Simulation summary

Task: estimate the r2SCAN result for disodium molybdate (Fd3̄m) (+0.5% strain applied along the [001] axis).
Answer: E(ε) − E(0) 0.099 meV/atom and uniaxial stress (tension positive) 0.472 GPa

Task: estimate the PET-OMat-S (machine-learned potential) result for tetragonal rutile vanadium(IV) oxide (-2.4% biaxial strain parallel to (110)) (remark: doubtful: it relaxed to a cell whose proportions differ from the given one's by over 8%).
Answer: E(ε) − E(0) 21.18 meV/atom and average of the two in-plane principal stresses (tension taken as positive) -14.44 GPa

Q: What does rigid-ion Morse (force field) give for ZrO2 (P42/nmc) (+3.6% biaxial strain in the (001) plane, other dimensions held) (remark: doubtful)?
A: The E(ε) − E(0) is 63.68 meV/atom and the average of the two in-plane principal stresses (tension taken as positive) is 23.59 GPa.

Q: What does PBE+D3(BJ) give for HfSnS₂Se₂ (P3m1) ((0001)-plane biaxial strain: -4.5%, cell clamped out of plane)?
A: The E(ε) − E(0) is 50.64 meV/atom and the average of the two in-plane principal stresses (tension taken as positive) is -8.307 GPa.

Task: estimate the PET-OMat-S (machine-learned potential) result for ZrTa₂W₃C₆ (Cm) (+0.8% strain applied along the [010] axis).
Answer: E(ε) − E(0) 0.951 meV/atom and uniaxial stress (tension positive) 3.266 GPa

Task: estimate the PBE result for Li₂TaNbO₆ (R3̄) (under uniaxial strain of +3% in the [112̄0] direction, other dimensions fixed).
Answer: E(ε) − E(0) 7.201 meV/atom and uniaxial stress (tension positive) 7.440 GPa

Q: What does EAM (force field) give for W₂Ag (Fmmm) (+0.75% strain applied along the [100] axis)?
A: The E(ε) − E(0) is 0.734 meV/atom and the uniaxial stress (tension positive) is 1.884 GPa.

Task: estimate the EAM (force field) result for W2Mo (Cmme) (+3.6% biaxial strain in the (001) plane, other dimensions held).
Answer: E(ε) − E(0) 78.55 meV/atom and average of the two in-plane principal stresses (tension taken as positive) 20.11 GPa

Q: What does MACE-MPA-0 (machine-learned potential) give for FeNiB (Fmmm) (-2% biaxial strain parallel to (010))?
A: The E(ε) − E(0) is 10.07 meV/atom and the average of the two in-plane principal stresses (tension taken as positive) is -9.282 GPa.

Task: estimate the SevenNet-0 (machine-learned potential) result for Au₃Ag₄In₅ (Cm) (-2.25% biaxial strain parallel to (010)).
Answer: E(ε) − E(0) 4.902 meV/atom and average of the two in-plane principal stresses (tension taken as positive) -1.664 GPa

Q: What does EAM (force field) give for Co₂PtAl (Pmmm) (-0.8% biaxial strain parallel to (100))?
A: The E(ε) − E(0) is 1.250 meV/atom and the average of the two in-plane principal stresses (tension taken as positive) is -1.915 GPa.

Task: estimate the non-SCC DFTB (tight binding) result for silicon(IV) oxide (Cmcm) ((100)-plane biaxial strain: +1%, cell clamped out of plane).
Answer: E(ε) − E(0) 3.368 meV/atom and average of the two in-plane principal stresses (tension taken as positive) 2.966 GPa

Task: estimate the PBE+D3(BJ) result for ordered AlSe₀.₅S₀.₅ (P6̄m2) ((0001)-plane biaxial strain: -2.25%, cell clamped out of plane).
Answer: E(ε) − E(0) 9.772 meV/atom and average of the two in-plane principal stresses (tension taken as positive) -3.146 GPa

Task: estimate the PBE result for BST 50/50 (Fm3̄m) (+3% biaxial strain parallel to (111)).
Answer: E(ε) − E(0) 23.40 meV/atom and average of the two in-plane principal stresses (tension taken as positive) 9.659 GPa

Q: What does MACE-MPA-0 (machine-learned potential) give for ZnNi₂O₄ (Fd3̄m) (+2.4% biaxial strain parallel to (111))?
A: The E(ε) − E(0) is 10.62 meV/atom and the average of the two in-plane principal stresses (tension taken as positive) is 6.902 GPa.

Q: What does PBE give for K₂Li₃GaO₄ (P2₁/c) (-0.8% biaxial strain parallel to (001))?
A: The E(ε) − E(0) is 0.704 meV/atom and the average of the two in-plane principal stresses (tension taken as positive) is -0.869 GPa.

Task: estimate the PET-OMAD-S (machine-learned potential) result for TaNbVC₂ (R3m) (+1.5% strain applied along the [0001] axis).
Answer: E(ε) − E(0) 2.718 meV/atom and uniaxial stress (tension positive) 4.666 GPa

Task: estimate the MACE-MPA-0 (machine-learned potential) result for Zr₅CN₄ (C2/m) (+1% biaxial strain parallel to (001)).
Answer: E(ε) − E(0) 3.845 meV/atom and average of the two in-plane principal stresses (tension taken as positive) 4.910 GPa

Q: What does PET-OMat-S (machine-learned potential) give for Pd₅Al₃ (Pbam) (-1.5% biaxial strain parallel to (010))?
A: The E(ε) − E(0) is 5.083 meV/atom and the average of the two in-plane principal stresses (tension taken as positive) is -3.707 GPa.

Q: What does PBE give for Co₃Ni₂Si₁₀ (Immm) (-3% biaxial strain parallel to (100))?
A: The E(ε) − E(0) is 25.98 meV/atom and the average of the two in-plane principal stresses (tension taken as positive) is -11.03 GPa.

Q: What does PBE give for Ti2GeSi3 (C222) (+1.5% uniaxial strain along [001], other dimensions held)?
A: The E(ε) − E(0) is 3.504 meV/atom and the uniaxial stress (tension positive) is 5.209 GPa.

Q: What does MACE-MPA-0+D3(BJ) (machine-learned potential) give for Bi₃SbTe₆ (Pm) (+1.5% biaxial strain parallel to (001))?
A: The E(ε) − E(0) is 2.446 meV/atom and the average of the two in-plane principal stresses (tension taken as positive) is 0.765 GPa.

Task: estimate the PET-OMAD-S (machine-learned potential) result for Hf₂TiNb₃N₆ (P3m1) (+3% strain applied along the [112̄0] axis).
Answer: E(ε) − E(0) 8.777 meV/atom and uniaxial stress (tension positive) 8.473 GPa

Task: estimate the AM05 result for rutile titanium(IV) oxide (P4₂/mnm) (-0.5% biaxial strain parallel to (001)).
Answer: E(ε) − E(0) 0.704 meV/atom and average of the two in-plane principal stresses (tension taken as positive) -1.816 GPa

Q: What does PBEsol give for TaNbO5 (Pmm2) (+1.12% shear strain between [100] and [001])?
A: The E(ε) − E(0) is 0.303 meV/atom and the shear stress σs is 0.642 GPa.

Task: estimate the MACE-MPA-0 (machine-learned potential) result for Ga₅AlN₄P₂ (Cm) (+1% biaxial strain parallel to (001)).
Answer: E(ε) − E(0) 1.420 meV/atom and average of the two in-plane principal stresses (tension taken as positive) 1.591 GPa

Task: estimate the PET-OMAD-S (machine-learned potential) result for NbWTi₂O₈ (P2/m) (+2% biaxial strain parallel to (010)).
Answer: E(ε) − E(0) 9.855 meV/atom and average of the two in-plane principal stresses (tension taken as positive) 7.200 GPa

Task: estimate the MACE-MPA-0 (machine-learned potential) result for SrPbTi₂O₆ (Pmm2) (applied [001]–[100] shear of +4.5%).
Answer: E(ε) − E(0) 5.101 meV/atom and shear stress σs 2.930 GPa

Task: estimate the PBEsol result for Mo₆PtAl (Pm3̄) (-2% strain applied along the [001] axis).
Answer: E(ε) − E(0) 9.210 meV/atom and uniaxial stress (tension positive) -9.707 GPa

Task: estimate the MACE-MPA-0 (machine-learned potential) result for ordered Cd₀.₅Zn₀.₅S (P3m1) (+3% biaxial strain parallel to (101̄0)).
Answer: E(ε) − E(0) 12.36 meV/atom and average of the two in-plane principal stresses (tension taken as positive) 2.799 GPa

Task: estimate the MACE-MPA-0 (machine-learned potential) result for FePtNi₆ (Fm3̄m) (-1.5% strain applied along the [111] axis).
Answer: E(ε) − E(0) 2.784 meV/atom and uniaxial stress (tension positive) -5.080 GPa

Q: What does PBEsol give for ordered Hf₀.₇₅Zr₀.₂₅O₂ (Pmm2) (-0.8% biaxial strain parallel to (100))?
A: The E(ε) − E(0) is 1.546 meV/atom and the average of the two in-plane principal stresses (tension taken as positive) is -2.648 GPa.